DFT results

r²SCAN+rVV10//rev-vdW-DF2 run on elementary step CHCHCHCHC* → CHCCHCHC* + H* on the Al/Cu-terminated η2-CuAl(001) surface, with cell axes ordered b < c < a (remark: the same calculation in rev-vdW-DF2 missed its lab check) finished: Ea from the adsorbed reactant = 1.54 eV
rev-vdW-DF2 run on dissociation of adsorbed MoCl5 into adsorbed MoCl4 and Cl on Al-precovered Mo(110) (14.3 Al atoms per nm²), 1.12 nm² cell (remark: this method missed its lab check on clean surfaces' barriers; it may split as it lands) finished: Ea from the adsorbed reactant = 0.06 eV
optB88-vdW//rev-vdW-DF2 run on bond-breaking step N2O* → N2* + oxygen adatom on rhodium (111) with a preadsorbed CO density of 9.9 nm⁻², 1.01 nm² cell (remark: the same calculation in rev-vdW-DF2 missed its lab check on clean surfaces' barriers; the saddle is mainly another motion than the bond's breaking) finished: Ea from the adsorbed reactant = 0.86 eV, reverse barrier height, Eb,rev, from products at infinite separation on the surface = 2.74 eV, energy of the activated complex relative to the reactant in the gas phase = 0.27 eV, TS energy shift, covered minus clean surface, gas-referenced = 0.74 eV
RPBE//rev-vdW-DF2 run on decomposition of *(CH3)2NNH2 to *N(CH3)2 and *NH2 on PF3-modified Ru(0001) (PF3 coverage 2.9 nm⁻²), 1.02 nm² cell finished: Ea from the adsorbed reactant = 0.48 eV, TS energy shift, covered minus clean surface, gas-referenced = 0.05 eV
RPBE//rev-vdW-DF2 run on elementary step Co(CO)3(NO)* → Co(CO)2(NO)* + CO* over the Al/Co termination of CoAl(110) after deposition of 14.3 Al atoms per nm², 0.91 nm² cell (remark: the surface itself rearranges; the layer rearranges into a lower form than its reference; an adsorbed state may be short-lived; only an estimate, as no saddle converged) finished: Ea from the adsorbed reactant = 0.39 eV
r²SCAN+rVV10//rev-vdW-DF2 run on the reaction cyclo[CH2CH2CH2CH2CH2CH]* → cyclo[CH2CH2CH2CH2CHCH]* + H* on Si/Ti-terminated C54-TiSi2(131) (axes a < b < c) (remark: the same calculation in rev-vdW-DF2 missed its lab check) finished: Ea from the adsorbed reactant = 0.93 eV
RPBE//rev-vdW-DF2 run on the reaction CH* → C* + H* on Si-terminated tetragonal WSi2(112) precovered with 4.8 F per nm², 1.24 nm² cell (remark: the surface itself rearranges) finished: Ea from the adsorbed reactant = 1.84 eV, reverse barrier height, Eb,rev, from products at infinite separation on the surface = 0.64 eV, TS energy shift, covered minus clean surface, gas-referenced = 0.08 eV
rev-vdW-DF2 run on reaction Si3H8* → SiH3SiH2* + SiH3* on Ru/Si-terminated CsCl-type RuSi(110) precovered with 3.1 PF3 per nm², 0.97 nm² cell (remark: this method missed its lab check on clean surfaces' barriers; an adsorbate has partly split; it may split as it lands; the saddle has no imaginary mode on a rigid slab; the barrier may be too low, as DFT didn't follow the whole path) finished: Ea from the adsorbed reactant = 1.04 eV
RPBE//rev-vdW-DF2 run on reaction Ir(hfac)(CO)2* → Ir(CO)2* + hfac* on Ir(211) precovered with 5.5 CH3 per nm², 1.82 nm² cell, hfac: hexafluoroacetylacetonate (remark: the reactant is unbound in this method, so this means little) finished: Ea from the adsorbed reactant = 0.25 eV
r²SCAN+rVV10//rev-vdW-DF2 run on the reaction CH3* → CH2* + H* on Al-terminated D023-ZrAl3(110) (remark: the same calculation in rev-vdW-DF2 missed its lab check) finished: Ea from the adsorbed reactant = 1.28 eV
rev-vdW-DF2 run on the reaction Si(CH3)2(OC(CH3)(CHC(CH3)(O)))* → Si(CH3)(OC(CH3)(CHC(CH3)(O)))* + CH3* on Cu(111) (remark: this method missed its lab check) finished: Ea from the adsorbed reactant = 1.18 eV
r²SCAN+rVV10//rev-vdW-DF2 run on the reaction Mo(N(CH3)2)3(NH)* → Mo(N(CH3)2)2(NH)* + N(CH3)2* on Mo/N-terminated β-Mo2N(001) (remark: the same calculation in rev-vdW-DF2 missed its lab check) finished: Ea from the adsorbed reactant = 0.95 eV
rev-vdW-DF2 run on SiH4* → SiH3* + H* on δ-Ni2Si(100) (b < a < c), Ni-terminated, 13.4 Si nm⁻² precoverage, 1.05 nm² cell (remark: this method missed its lab check on clean surfaces' barriers; the surface itself rearranges) finished: Ea from the adsorbed reactant = 0.59 eV, reverse barrier height, Eb,rev, from products at infinite separation on the surface = 1.87 eV, energy of the activated complex relative to the reactant in the gas phase = 0.30 eV
r²SCAN+rVV10//rev-vdW-DF2 run on reaction Hf(cyclo[CCHCHCHCH])CpCl* → Hf(cyclo[CCHCHCHCH])(Cp)* + Cl* on Hf/N-terminated HfN(100) (remark: the same calculation in rev-vdW-DF2 missed its lab check) finished: Ea from the adsorbed reactant = 0.95 eV
optB88-vdW//rev-vdW-DF2 run on the reaction cyclo[C(CH3)(NCH3)N(CH3)Si]* → SiC(CH3)(NCH3)2* on Ni/Si-terminated NiSi(010) (axes b < a < c) (remark: the same calculation in rev-vdW-DF2 missed its lab check; a bond is so stretched that an adsorbate may be little more than its pieces; the barrier may be far too high, as the path may not begin at the reactant's lowest pose) finished: Ea from the adsorbed reactant = 0.52 eV
optB88-vdW//rev-vdW-DF2 run on *CH3N → *CH3 + *N over Pt(111) (remark: the same calculation in rev-vdW-DF2 missed its lab check) finished: Ea from the adsorbed reactant = 1.79 eV